First-principles data

[r2SCAN] CoAs2 (space group P21/c), self-trapped hole (remark: no self-trapped carrier was found): E_ST = 0.00 eV
[r2SCAN] BaPr2Sc2O7 (space group P42/mnm), self-trapped hole (STH): E_ST = 0.47 eV, height of the level above the top of the valence band = 1.22 eV, energy cost of the lattice distortion = 0.75 eV, migration barrier = 0.21 eV
[r2SCAN+rVV10] RbPaS3 (space group Pm-3m), electron self-trapping: E_ST = 0.21 eV, trap level below the conduction band edge = 0.56 eV, energy cost of the lattice distortion = 0.35 eV, migration barrier = 0.12 eV
[r2SCAN] AgCuAl2O4 (space group P-6m2), self-trapped hole (STH) (remark: no self-trapped carrier was found): E_ST = 0.00 eV
[r2SCAN+rVV10] alphaII-vanadium oxyphosphate, electron self-trapping: E_ST = 0.54 eV, trap level below the conduction band edge = 1.24 eV, energy cost of the lattice distortion = 0.70 eV, migration barrier = 0.24 eV
[r2SCAN] ordered Ga0.25Al0.75N (space group Cm), self-trapped hole (STH) (remark: no self-trapped carrier was found): E_ST = 0.00 eV
[r2SCAN] Cu2CdGeTe2S2 (space group C2), self-trapped hole (STH) (remark: no self-trapped carrier was found): E_ST = 0.00 eV
[r2SCAN] ZnRhF5 (space group C2/c), self-trapped hole (STH): E_ST = 0.76 eV, height of the level above the top of the valence band = 1.66 eV, energy cost of the lattice distortion = 0.90 eV, migration barrier = 0.28 eV
[r2SCAN] luzonite Ga0.75Al0.25As, electron self-trapping (remark: no self-trapped carrier was found): E_ST = 0.00 eV
[r2SCAN] Bi2(SO4)(TeO3)2 (space group C2/c), self-trapped electron: E_ST = 1.02 eV, trap level below the conduction band edge = 2.77 eV, energy cost of the lattice distortion = 1.75 eV, migration barrier = 0.46 eV
[r2SCAN+rVV10] WMoTe2Se2 (space group P-6m2), self-trapped electron (remark: no self-trapped carrier was found): E_ST = 0.00 eV
[r2SCAN] Ba3Si2B6O16 (space group P-1), electron self-trapping (remark: the carrier may be free): E_ST = 1.58 eV, trap level below the conduction band edge = 4.42 eV, energy cost of the lattice distortion = 2.84 eV
[r2SCAN] SrMg3TiN4 (space group I41/a), electron self-trapping (remark: no self-trapped carrier was found): E_ST = 0.00 eV
[r2SCAN] Ge3O4 (space group P42/mbc), electron self-trapping: E_ST = 0.01 eV, trap level below the conduction band edge = 1.56 eV, energy cost of the lattice distortion = 1.55 eV
[r2SCAN+rVV10] wurtzite indium(III) antimonide, electron self-trapping (remark: no self-trapped carrier was found): E_ST = 0.00 eV
[r2SCAN+rVV10] Janus SnSeS (space group P3m1), electron self-trapping (remark: no self-trapped carrier was found): E_ST = 0.00 eV